First-principles data

With r2SCAN, we obtain for Ga2ZnNi5 (space group Cmmm, no. 65) a net spin moment of 0.0 μB per atom.
Calculations on fcc Au(110) deposited on rhombohedral Ga3PO7(11-20) with r2SCAN+rVV10 with HSE06 band edges (remark: this method failed a lab check: a barrier's change between two metals on one substrate) yield an n-SBH of 2.60 eV and a p-SBH of 2.87 eV.
Calculations on a trigonal PtSe2(0001)/cubic Li2Se(111) junction with r2SCAN+rVV10 yield a shortest nearest-neighbour distance across the interface of 2.70 Å and an interface dipole potential step ΔV of 0.519 eV.
With r2SCAN+rVV10 with HSE06 band edges, we obtain for tetragonal Mo2B(001) deposited on cubic BaO(100) (remark: this method failed a lab check: a barrier's change between two metals on one substrate) an n-SBH of 1.07 eV and a p-SBH of 2.16 eV.
Calculations on Sb deposited on CdSe(10-10) with r2SCAN with HSE06 band edges (remark: this method failed a lab check: a barrier's change between two contacts on one III–V crystal; this method failed a lab check: a barrier's change between two nitrides or other such compounds on Si or Ge) yield an n-SBH of 0.0933 eV and a p-SBH of 1.32 eV.
Calculations on W(110)/Al-terminated Ti3AlC2(0001) (312 MAX structure) with r2SCAN+rVV10 yield an ideal work of separation of 4.32 J m-2, a work of adhesion (capped at twice the metal surface energy) of 4.32 J m-2, an angle of contact of 84.0 deg and an interface spacing of 2.20 Å.
Calculations on tetragonal WSi2(001) deposited on rock-salt MgO(100) with r2SCAN+rVV10 with HSE06 band edges (remark: this method failed a lab check: a barrier's change between two metals on one substrate) yield an n-SBH of 3.04 eV and a p-SBH of 3.65 eV.
Calculations on a tetragonal MgF2(110)/TiO2(110) (P4_2/mnm) junction with r2SCAN+rVV10 yield an ideal work of separation of 1.75 J m-2, a shortest nearest-neighbour distance across the interface of 2.04 Å and an interface dipole potential step ΔV of 0.503 eV.
Calculations on an α-Ta(110)/cubic GaSb(110) junction with r2SCAN+rVV10 (remark: this method failed a lab check: work of separation) yield an ideal work of separation of 2.51 J m-2.
Calculations on a cubic ZnSe(110)/rock-salt MgO(100) junction with r2SCAN+rVV10 yield an ideal work of separation of 0.291 J m-2, a shortest nearest-neighbour distance across the interface of 2.91 Å and an interface dipole potential step ΔV of 0.367 eV.
With r2SCAN+rVV10, we obtain for Cd7PbTe8 (space group F-43m, no. 216) a volumetric mass density of 5.78 g/cm3 and an E_coh per atom of 2.46 eV per atom.
With r2SCAN+rVV10 with HSE06 band edges, we obtain for rhombohedral InF3(10-14) with a cubic MgS(100) overlayer a ΔE_v (MgS relative to InF3) of 4.00 eV and a ΔE_c (MgS relative to InF3) of 1.39 eV.
Calculations on β-Ba2TiO4(001) with a cubic NaCl(100) overlayer with r2SCAN+rVV10 with HSE06 band edges yield a ΔE_v (NaCl relative to Ba2TiO4) of -0.888 eV and a ΔE_c (NaCl relative to Ba2TiO4) of 0.0325 eV.
With r2SCAN+rVV10, we obtain for monolayer PtSe2 on ZrSiTe an ideal work of separation (unrelaxed) of 0.284 J m-2, an interface distance d of 3.45 Å, a contact work function of 4.90 eV and a vacuum level shift on adding the 2D layer of 0.171 eV.
With r2SCAN, we obtain for AlHf2N (space group R-3m, no. 166) a compression modulus of 160 GPa.
With r2SCAN+rVV10 with HSE06 band edges, we obtain for fcc Pd(111) deposited on antifluorite K2Te(111) (remark: this method failed a lab check: a barrier's change between two metals on one substrate) an n-SBH of 0.539 eV and a p-SBH of 2.24 eV.
With r2SCAN+rVV10, we obtain for a trigonal HfS2(0001)/tetragonal AgGaS2(110) junction an ideal work of separation of 0.209 J m-2, a shortest nearest-neighbour distance across the interface of 3.27 Å and an interface dipole potential step ΔV of -0.0135 eV.
Calculations on Pnma LaCrO3(100) on Pm-3m SrTiO3(110) with r2SCAN+rVV10 with HSE06 band edges yield a ΔE_v (LaCrO3 relative to SrTiO3) of 0.686 eV and a ΔE_c (LaCrO3 relative to SrTiO3) of 1.76 eV.
Calculations on a fluorite-type PrH2(110)/cubic CaS(100) junction, coincidence cell 2 with r2SCAN+rVV10 (remark: this method failed a lab check: work of separation) yield an ideal work of separation of 0.647 J m-2.
Calculations on the interface of β-Al0.25In0.25Ga1.5O3 with β-Al0.5In0.5GaO3 on a (−201) β-Al0.25In0.25Ga1.5O3 substrate with a dielectric-dependent hybrid with spin–orbit coupling yield a ΔE_c (β-Al0.5In0.5GaO3 relative to β-Al0.25In0.25Ga1.5O3) of 0.0564 eV, a theoretical energy gap of β-Al0.25In0.25Ga1.5O3 of 4.95 eV and a theoretical energy gap of β-Al0.5In0.5GaO3 of 4.75 eV.
With r2SCAN+rVV10, we obtain for an α-Ti3AlC2(0001)/cubic BAs(110) junction a shortest nearest-neighbour distance across the interface of 2.21 Å and an interface dipole potential step ΔV of -0.0518 eV.
Calculations on P42/mnm RuO2(100) on P3221 SiO2(10-10) with r2SCAN+rVV10 yield a shortest nearest-neighbour distance across the interface of 1.60 Å.
With r2SCAN+rVV10, we obtain for a hexagonal AlN(11-20)/cubic ZnS(110) junction an ideal work of separation of 1.04 J m-2, a shortest nearest-neighbour distance across the interface of 1.96 Å and an interface dipole potential step ΔV of -0.594 eV.
Calculations on a rhombohedral PdCoO2(01-15)/orthorhombic PtO2(110) junction with r2SCAN+rVV10 (remark: this method failed a lab check: work of separation) yield an ideal work of separation of 2.31 J m-2.
With r2SCAN+rVV10, we obtain for a cubic Li2S(110)/tetragonal ZnGeAs2(101) junction, coincidence cell 2 an ideal work of separation of 0.587 J m-2, a shortest nearest-neighbour distance across the interface of 2.32 Å and an interface dipole potential step ΔV of -0.740 eV.
With a dielectric-dependent hybrid with spin–orbit coupling, we obtain for the interface of PbHf0.25Ti0.75O3 with SrSnO3 on a (001) BaHf0.25Ti0.75O3 substrate a ΔE_v (PbHf0.25Ti0.75O3 relative to SrSnO3) of 1.62 eV, a theoretical energy gap of PbHf0.25Ti0.75O3 of 2.48 eV and a theoretical energy gap of SrSnO3 of 4.32 eV.
With r2SCAN+rVV10, we obtain for a B1 NaI(100)/tetragonal SrO2(001) junction an ideal work of separation of 0.282 J m-2, a shortest nearest-neighbour distance across the interface of 2.52 Å and an interface dipole potential step ΔV of 0.335 eV.
Calculations on In0.8125Ga0.1875As/AlAs0.375Sb0.625 on InAs(001) with HSE06 with spin–orbit coupling yield a ΔE_c (AlAs0.375Sb0.625 relative to In0.8125Ga0.1875As) of 1.11 eV, a ΔE_v (In0.8125Ga0.1875As relative to AlAs0.375Sb0.625) of -0.0122 eV, a theoretical energy gap of In0.8125Ga0.1875As of 0.262 eV and a theoretical energy gap of AlAs0.375Sb0.625 of 1.36 eV.
Calculations on cubic ScSe(100) deposited on cubic Rb2S(111) with r2SCAN+rVV10 with HSE06 band edges (remark: this method failed a lab check: a barrier's change between two metals on one substrate) yield an n-SBH of 1.81 eV and a p-SBH of 1.15 eV.
Calculations on hexagonal Ti(10-10) deposited on cubic SrS(100) with r2SCAN+rVV10 with HSE06 band edges (remark: this method failed a lab check: a barrier's change between two metals on one substrate) yield an n-SBH of 0.0770 eV and a p-SBH of 3.34 eV.
With r2SCAN+rVV10, we obtain for a cubic TiC(100)/tetragonal MnGa(001) junction an ideal work of separation of 2.93 J m-2 and a shortest nearest-neighbour distance across the interface of 2.03 Å.
Calculations on TiZrSi (space group Fmmm, no. 69) with r2SCAN yield an atomic volume of 17 Å³/atom.